[DFT (PBEsol)] Ag2AlCo2GaO6 (space group Pmm2), NM calculation: electronic density of states near the Fermi level (within about 0.4 eV) = 0.512 states/eV per atom